r2SCAN meta-GGA run on CrB (Cmcm) finished: total solar absorptance of a smooth, flat surface = 39 %, daylight transmittance at a film thickness of 10 nm = 28.1 %, −ε1/ε2 at 555 nm = 0.04, reflectance R at λ = 555 nm = 51 %
r2SCAN meta-GGA run on Mn₆Ni₁₆Si₇ (Fm-3m) finished: total solar absorptance of a smooth, flat surface = 41 %, daylight transmittance at a film thickness of 10 nm = 23 %, −ε1/ε2 at 633 nm = 0.08, reflectance R at λ = 633 nm = 57 %, avg. imaginary dielectric constant from band-to-band transitions (800–2500 nm) = 40.4, volume-normalized absorption cross-section of a small spherical particle in water, averaged over λ = 700–1350 nm = 4.9 μm² per μm³
r2SCAN meta-GGA run on NbRuB (Pmma) finished: total solar absorptance of a smooth, flat surface = 43 %, daylight transmittance at a film thickness of 200 nm = 0.00 %, −ε1/ε2 at 555 nm = 0.00, reflectance R at λ = 555 nm = 57 %, reflectance difference between polarizations at 555 nm = 2 points
r2SCAN meta-GGA run on MnAl₂Si (P6₃/mmc) finished: total solar absorptance of a smooth, flat surface = 56 %, daylight transmittance at a film thickness of 10 nm = 40 %, −ε1/ε2 at 633 nm = 0.00, reflectance R at λ = 633 nm = 37 %, avg. imaginary dielectric constant from band-to-band transitions (800–2500 nm) = 20.5, volume-normalized absorption cross-section of a small spherical particle in water, averaged over λ = 700–1350 nm = 6.04 μm² per μm³
r2SCAN meta-GGA run on Co2ZnSi (Fm-3m) finished: total solar absorptance of a smooth, flat surface = 47 %, daylight transmittance at a film thickness of 200 nm = 0.00 %, −ε1/ε2 at 555 nm = 0.00, reflectance R at λ = 555 nm = 49 %
DFT (PBEsol) run on CoB (Pnma), wavelength: 633, thickness: 10 finished: total solar absorptance of a smooth, flat surface = 40 %, daylight transmittance at a film thickness of 10 nm = 22 %, hyperbolic bandwidth = 0.00 eV, reflectance difference between polarizations at 633 nm = 14 points, volume-normalized absorption cross-section of a small spherical particle in water, averaged over λ = 400–700 nm = 17.3 μm² per μm³, volume-normalized absorption cross-section of a small spherical particle in water, averaged over λ = 700–1350 nm = 2.85 μm² per μm³
r2SCAN meta-GGA run on Zr4Fe2N (Fd-3m) finished: total solar absorptance of a smooth, flat surface = 43 %, daylight transmittance at a film thickness of 200 nm = 0.00 %, −ε1/ε2 at 555 nm = 0.08, reflectance R at λ = 555 nm = 54 %
r2SCAN meta-GGA run on Heusler ScCo₂Sn finished: total solar absorptance of a smooth, flat surface = 51 %, daylight transmittance at a film thickness of 200 nm = 0.00 %, −ε1/ε2 at 555 nm = 0.00, reflectance R at λ = 555 nm = 45 %